| Crystal | Symmetry | Theory | Energy of mixing from Cs2CoS2F and Cs2CoSe2F in the P-3m1 structure [meV/atom] |
|---|---|---|---|
| Cs4Co2SeS3F2 | Cm, No. 8 | HSE | 3.598 |